| Compound | System | Functional | Remark | ΔG of TS2 vs. separated reactants (Ga–As cleavage, 25 °C) [kJ/mol] |
|---|---|---|---|---|
| aqueous reaction of water with the GaAs model cluster Ga(OH)2(H2O)-AsH2 that breaks the Ga–As bond | hydrolysis pathway, in pure water, 3 extra water molecules treated explicitly | ωB97M-V/SMD//B3LYP-D4 | this method missed its lab check; no saddle was found, so a constrained structure stands in for it; includes the metal's uptake of water; the metal may hold too few waters | 90.0 |